Simulation summary

## Al2InP2Sb (space group Imm2, No. 44)
PET-OMat-S+D3(BJ) (machine-learned potential) results
remark: without LO-TO splitting
top zone-centre optical mode: 433 cm⁻¹

## As2S3 (space group C2/m), on the lattice of As2Se3
HSE12 results
calculated VBM–CBM gap: 1.30 eV
experimental value: unstrained As2S3 (amorphous): optical gap = 2.34 eV (optical absorption)

## intermetallic Cu2In (space group Cmcm, No. 63), pressurized to 4 GPa
DFT (PBEsol) results
N(E) within ~0.2 eV of EF: 0.276 states/eV per atom

## Cd2STe (space group R3m)
DFT (PBEsol) results
remark: without LO-TO splitting
top zone-centre optical mode: 282 cm⁻¹

## spinel hafnium(IV) nitride
DFT (PBEsol) results
calculated direct gap Eg,dir: 0.960 eV
experimental value: Hf3N4 (cubic (c-Hf3N4), I-43d): band gap = 1.8 eV

## Ti2C (space group P-3m1)
DFT (PBEsol) results
N(E) within ~0.4 eV of EF: 0.851 states/eV per atom

## BaCu2Si2N (space group I4/mmm)
DFT (PBEsol) results
ΔHf: -0.55 eV per atom

## Y2SeSTe (space group Imm2, No. 44)
SevenNet-l3i5 (machine-learned potential) results
maximum zone-centre vibrational frequency of the computational cell: 235.0 cm⁻¹
energy relative to the composition-weighted average of Y2Se2Te and Y2S2Te in their Immm forms: 12.11 meV atom⁻¹

## PbCaSSe (space group R3m, No. 160)
DFT (PBEsol) results
directionally averaged hole effective mass (harmonic mean): 0.292 m_e
G_VRH: 32.09 GPa
isotropic Young's modulus in the Voigt–Reuss–Hill (VRH) scheme: 80.87 GPa
stiffness matrix element C11: 93.86 GPa
stiffness matrix element C12: 29.87 GPa

## ZnCd2SeTe2 (space group Cmc21, No. 36)
PET-MAD-S 1.6 (machine-learned potential) results
V/N: 30.6 Å³ per atom

## Hf4CuGeN2 (space group P-6m2)
DFT (PBEsol) results
lowest Γ-point phonon frequency excluding acoustic modes (imaginary reported as negative): 50.77 cm⁻¹

## Cs3TeO3F3 (space group R3, No. 146)
r2SCAN meta-GGA results
remark: without LO-TO splitting
top zone-centre optical mode: 770 cm⁻¹

## calcium indium germanide (CaInGe) (space group P3m1, No. 156)
WC results
N(E) within ~0.2 eV of EF: 0.376 states/eV per atom
average electron speed at the Fermi level: 6.117 10⁵ m/s

## magnesium cadmium telluride (MgCd4Te5) (space group I-4, No. 82)
PBEsol+D3(BJ) results
remark: doubtful: it includes the strain energy of another functional's geometry
ΔHf: -0.35 eV per atom

## silicon tetrachloride (space group I-42m, No. 121)
HSE06+D3 results
remark: without LO-TO splitting
top zone-centre optical mode: 599 cm⁻¹

## Mo2SSeTe2 (space group Pm, No. 6)
rVV10 results
lowest Γ-point phonon frequency excluding acoustic modes (imaginary reported as negative): 99.43 cm⁻¹

## lithium antimonide (space group Fm-3m, No. 225)
PBEsol on HSE06 bands + spin-orbit coupling results
300 K electron mobility averaged over x, y and z: 117.5 cm²/Vs
300 K electron mobility averaged within the strain plane: 117.5 cm²/Vs
μe at 300 K (⊥ strained plane): 117.5 cm²/Vs
μh (300 K, directional average): 96.05 cm²/Vs
average hole mobility in the strained plane at 300 K: 96.05 cm²/Vs
out-of-plane hole mobility at 300 K (normal to the strain plane): 96.05 cm²/Vs

## intermetallic FePtNi2 (space group P4/mmm, No. 123)
DFT (PBEsol) results
longitudinal sound velocity vl (polycrystalline): 5.460 km s⁻¹
polycrystalline shear wave velocity: 2.932 km s⁻¹
θD from elastic constants: 426.2 K

## Li2N3Br (space group P4/mbm, No. 127)
HSE06 hybrid DFT results
calculated direct gap Eg,dir: 4.513 eV

## hcp In (space group P63/mmc)
HSE06 hybrid DFT results
remark: without LO-TO splitting
top zone-centre optical mode: 113 cm⁻¹

## Si5C (space group I-4m2, No. 119)
HSE06 hybrid DFT results
remark: doubtful: it includes the strain energy of another functional's geometry
ΔHf: 0.25 eV per atom

## intermetallic HfTaAg (space group P4/nmm, No. 129)
PET-OMAD-S (machine-learned potential) results
lowest Γ-point phonon frequency excluding acoustic modes (imaginary reported as negative): 70.12 cm⁻¹

## In2TeS4 (space group I4/m, No. 87)
HSE06 hybrid DFT results
calculated VBM–CBM gap: 2.44 eV

## Pt3TeSSe4 (space group Cm)
r2SCAN+D3(BJ) results
ΔHf: -0.43 eV per atom